First-principles data

- PtCuAl4 (I422): optB88-vdW (remark: doubtful) DOS within ~0.2 eV of EF 0.411 states/eV per atom
- KAgBr2 (P4/mmm): r2SCAN meta-GGA (remark: doubtful: it includes the strain energy of another functional's geometry) ΔH_mix relative to AgBr (Fm-3m) and KBr (Fm-3m) 89.41 meV per atom
- layered perovskite Sr2TiO4, -1% biaxial strain parallel to (001): DFT (PBEsol) hole effective mass mh* harmonically averaged over directions 1.403 mₑ, strain energy 2.605 meV per atom, avg. in-plane stress (+ = tension) -2.923 GPa
- TaMoC2 (P-3m1), on the lattice of TaNbC2: DFT (PBEsol) mean distance to the closest neighbouring atom 2.258 angstrom, mean Mo-site bond distance (CN = 6) 2.250 angstrom